Calculated properties

## SrBiAs (Cmcm), (001) surface, 4.3 Å film
HSE12 results
remark: doubtful
N(E) within ~0.2 eV of E_F: 0.662 states/eV per atom

## hexagonal YGaO3 (P63cm), Ba substituting for Y (site 1 of 2), 1 in 6
PBEsol results
calculated width of the largest electronic gap close to E_F: 2.538 eV
calculated ε(lowest unoccupied) − ε(highest occupied): 0.000 eV

## La3N3O4Si2 (No. 119)
HSE06 results
calculated width of the largest electronic gap close to E_F: 2.205 eV
calculated ε(lowest unoccupied) − ε(highest occupied): 2.205 eV

## InS2Te (No. 166), (10-10) slab, 10.9 Å film
HSE06 results
work function: 5.4 eV